crystal	symmetry	system	theory	remark	result
acetic acid adsorbed on α-cristobalite SiO2(101) with 4.9 Si-H per nm²	-	coverage 0.61 per nm², reacted: C2H5O2 (with H from the surface, on Si)	RPBE-D3//r²SCAN+rVV10	not checked against measurements; other products may be lower	adsorption energy with surface reaction, referenced to the gas-phase molecule (exothermic negative) -1.12 eV
I-covered Ru(0001) at a coverage of 7.9 I atoms/nm², starting from the clean surface	-	reaction HI(g) → I(surface) + 1/2 H2(g), 0.76 nm² surface cell	rev-vdW-DF2//r²SCAN+rVV10	r2SCAN+rVV10 missed its lab check	integral reaction energy at this coverage, averaged from zero coverage -1.66 eV
amorphous In-Ga oxide (In:Ga = 1:5)	-	O atom (bonded to 3 Ga at 1.84 to 1.95 Å) (the higher in coupling of 2 such), defect-free, quenched sample 7	r²SCAN with semicore states	such values missed their lab check; a learned potential made the glass	C_Q (e²qQ/h) of ¹⁷O 5.40 MHz
amorphous InGaZnO4 with 6.9 OH/nm²	-	band of the O-H stretch of OH bonded to two Zn (one mode per cell) at the reacting site before the step O-H* + O-ZnEt* → (O)2Zn* + C2H6 (earlier: ZnEt2 binds at O-H and loses Et as C2H6), cell area 1.2 nm²	r²SCAN+rVV10	one small patch, and a learned potential made the glass	d_avg of the bonds involved in the stretching mode 0.965 Å; axial component of the bond's Cartesian interatomic force constant 48.7 eV/Å²
Nb-site Zn in amorphous Ni60Nb40	-	mean of the per-site values	PBEsol on r²SCAN geometries	the same calculation in r2SCAN missed its lab check; a learned potential made the glass; only 2 sites gave a value; sites were chosen for an easy hop of the host's atom	vacancy-mechanism activation energy referenced to Nb self-diffusion, ΔEm − Eb with Eb positive for attraction -0.28 eV
an extra Ir atom in amorphous Si4O5N2	-	charge 0, mean over cells	r2SCAN meta-GGA	a learned potential made the glass	QTAIM charge of Ir at the start of migration -0.32 e; total magnetic moment in the initial state of migration 1 Bohr magnetons; nearest-neighbor distance of Ir in the initial state of migration 1.94 Å; distortion energy of the amorphous matrix in the initial state of migration 3.92 eV
IrO2	P42/mnm	Rh migration by the interstitial mechanism	RPBE on r²SCAN geometries	not checked against measurements	energy barrier for migration parallel to [001] 0.19 eV; migration barrier in all three dimensions 1.67 eV; dissolution energy of Rh at the rate-limiting saddle point (reference: bulk rhodium) 5.17 eV
GeH2(GeH3)-GeH3 + HF reaction in water (Ge-Ge cleavage, Ge cluster model)	-	without additional explicit water molecules, etchant 1 mol L⁻¹, direct path (no adduct)	LC-ωPBE-D3(BJ)/SMD//B3LYP-D4	this method missed its lab check	Gibbs free energy of the reactant complex relative to the separated reactants at 25 °C 22.4 kJ mol⁻¹; TS Gibbs energy relative to the separated reactants at 25 °C (Ge-F formation, Ge-Ge rupture, H transfer) 195.8 kJ mol⁻¹; ΔG(separated reactants → product complex) at 25 °C 3.2 kJ mol⁻¹
bare monoclinic HfO2(-111)	-	reaction H2 → H* + H* (dissociative adsorption), 1.31 nm² supercell	r²SCAN+rVV10	this method missed its lab check on barriers	reaction barrier with respect to the adsorbed initial state 0.70 eV; energy of the activated complex with the isolated reactants taken as zero 0.49 eV; reverse activation barrier Ea,r 0.31 eV; overall energy barrier (largest rise from any state to a subsequent one) 0.70 eV
clean MgO(100)	-	O atom (bonded to C; O-C 1.15 Å) of intact adsorbed Mo(CO)6, surface coverage 0.71 nm⁻²	PBEsol ΔSCF on r²SCAN+rVV10 geometries	not checked against measurements; a bond of the surface opens	core-level O 1s binding-energy shift relative to O bonded to C in gaseous hexacarbonylmolybdenum -2.46 eV
single Cl adatom on unpassivated W-terminated WC(0001)	-	-	transition-state theory on r²SCAN+rVV10	this method missed its lab check on barriers	site-to-site jump frequency per path along the easiest direction at 25 °C 0.65 s⁻¹; site-to-site jump frequency per path along the easiest direction at 100 °C 270 s⁻¹; site-to-site jump frequency per path along the easiest direction at 250 °C 260000 s⁻¹; site-to-site jump frequency per path along the easiest direction at 400 °C 1.2e+07 s⁻¹
amorphous In-Zn oxide (In:Zn = 5:1)	-	Zn atom (neighbours O at 1.95, 2.05, 2.05 and 2.19 Å; H at 1.89 Å; nearest metal In at 3.06 Å; 1.89 Å from the defect) at an O vacancy holding one H (charge +1; as H on metal; the missing O was bonded to 3 In and 1 Zn; nearest metals In at 1.8 Å, In at 2.0 Å, Zn at 2.2 Å, In at 2.4 Å and In at 3.4 Å)	LAK on r²SCAN geometries	such values missed their lab check; a learned potential made the glass; includes a lasting rearrangement of the glass	⁶⁷Zn quadrupole coupling C_Q (eQV_zz/h) 15.4 MHz; η (EFG) 0.80
bare Ta(110)	-	reacted trisilylamine (split into H3NSi3 (on Ta) and 6 × H (on Ta)), coverage 0.81 per nm²	r²SCAN on r²SCAN+rVV10 geometries	other products may be lower	work function of the adsorbate-covered surface 4.46 eV
amorphous In-Ga-Zn oxide (In:Ga:Zn = 2:1:1)	-	O atom (bonded to 2 In and 1 Ga at 1.88 to 2.25 Å), defect-free, quenched sample 8	LAK on r²SCAN geometries	such values missed their lab check; a learned potential made the glass	C_Q (e²qQ/h) of ¹⁷O 3.06 MHz
F⁻-mediated hydrolysis of the Si–O linkage in the SiO2 model compound Si(OSiH3)3-OH under aqueous conditions	-	1 M etchant, 3 more waters treated explicitly, associative channel	LC-ωPBE-D3(BJ)/SMD//B3LYP-D4	this method missed its lab check	ΔG(separated reactants → product complex) at 25 °C 23.5 kJ mol⁻¹
reaction Rh(C2H4)2(acac)* → Rh(C2H4)2* + acac* on Rh(111) precovered with 10.2 H per nm²	-	1.57 nm² cell, acac: acetylacetonate	RPBE//rev-vdW-DF2	any barrier to entering the layer is left out	transition-state energy referenced to the vapour-phase reactant 1.28 eV